When hexagonal InSeBr [P63mc, No. 186] is calculated with DFT (LDA), the computed minimum direct band gap is 1.435 eV. We ran hybrid DFT (HSE06) on tetragonal Sr2MgHgAs4 [I-4m2, No. 119] (remark: doubtful: it includes the strain energy of another functional's geometry) and found that its E_form is -0.75 eV atom⁻¹. We ran Stillinger-Weber (force field) on rhombohedral Hg4SSe2Te [R3m, No. 160] (-1.5% biaxial strain parallel to (10-10)) and found that its volume is 28.2 Å3/atom. We ran optB88-vdW on tetragonal CsK3S2 [P-4m2, No. 115] and found that its computed minimum direct band gap is 2.099 eV. We ran DFT (r2SCAN) on rhombohedral Sr8RuIrO12 [R-3, No. 148] and found that its largest local magnetic moment (spin contribution) is 1.897 μB. When tetragonal ZnTa4In5 [P4/mmm, No. 123] is calculated with hybrid DFT (HSE06), the average DOS within approximately ±0.2 eV of the Fermi level is 0.449 states/eV per atom. When triclinic Si6CSn4Ge [P1, No. 1] is calculated with DFT (r2SCAN), the maximum distance from Si to its first-shell neighbors is 2.651 Å. When MgNbCu2 [Fm-3m] is calculated with DFT (LDA), the volume is 14.0 Å3/atom. We ran DFT-PBEsol on cubic CsPbCl3 [Pm-3m] (-3% biaxial strain in the (001) plane, other dimensions held) and found that its electron band mass is 0.22 m_0. We ran r2SCAN+D3(BJ) on monoclinic TaCoTe2 [P21/c, No. 14] (at 3 GPa) and found that its average DOS within approximately ±0.4 eV of the Fermi level is 0.687 states/eV per atom. We ran DFT (r2SCAN) on monoclinic CaTiBr5 [C2/c, No. 15] and found that its mass density is 3.670 g/cm³, its mean nearest-neighbour distance is 2.611 Å, its unit-cell parameter a is 11.65 Å, its length of lattice vector b is 8.322 Å, its lattice parameter c is 9.954 Å and its conventional unit cell angle β is 113.9 °. When tetragonal Cd3Zn2S5 [I-4m2, No. 119] is calculated with hybrid DFT (HSE06), the computed band-gap energy is 2.45 eV. When VMo2TaO8 [P3m1] is calculated with rev-vdW-DF2, the average DOS within approximately ±0.4 eV of the Fermi level is 0.270 states/eV per atom, the DOS spin polarization near EF is -21.59 % and the largest local magnetic moment (spin contribution) is 0.499 μB. When rhombohedral B5NAs4 [R3m, No. 160] is calculated with DFT (r2SCAN), the computed band-gap energy is 0.00 eV. We ran DFT (r2SCAN) on tetragonal FeRuAu2O8 [I-4, No. 82] and found that its magnetic moment per atom is 0.12 μB per atom. When monoclinic AuAg4CuSn4 [Pm, No. 6] (+1% biaxial strain parallel to (100)) is calculated with DFT (r2SCAN), the average DOS within approximately ±0.2 eV of the Fermi level is 0.295 states/eV per atom. When monoclinic Mn3Pd4 [C2/m, No. 12] is calculated with BEEF-vdW (remark: not the ground state), the volume is 15.8 Å3/atom. We ran hybrid DFT (HSE06) on tetragonal Li2BaGeO4 [I-42m, No. 121] and found that its computed band-gap energy is 5.72 eV. When tetragonal RuRh3Al4 [P4/mmm, No. 123] is calculated with DFT (r2SCAN), the mass density is 8.158 g/cm³, the mean nearest-neighbour distance is 2.570 Å, the unit-cell parameter a is 4.207 Å, the lattice parameter c is 5.953 Å and the average nearest-neighbor distance at the 12-coordinate Rh site is 2.713 Å. When orthorhombic Zr2B3 [Cmcm, No. 63] is calculated with HISS, the computed band-gap energy is 0.00 eV. When RbVBr6 [F-43m] (+4.5% uniaxial strain along [001]) is calculated with DFT-PBEsol, the volume is 33.4 Å3/atom. When tetragonal BaSr2Ca3 [P4/mmm, No. 123] (+1% biaxial strain parallel to (100)) is calculated with hybrid DFT (HSE06), the average DOS within approximately ±0.2 eV of the Fermi level is 1.200 states/eV per atom, the energy relative to the unstrained structure is 0.219 meV/atom and the mean biaxial stress (tension positive) is 0.021 GPa. We ran OFR2 on tetragonal Nb8Co [I4/mmm, No. 139] and found that its average DOS within approximately ±0.2 eV of the Fermi level is 0.935 states/eV per atom. When tetragonal La3Mg4Lu [P4/mmm, No. 123] (+2.25% biaxial strain parallel to (001)) is calculated with MACE-MPA-0 (machine-learned potential), the volume is 30.4 Å3/atom.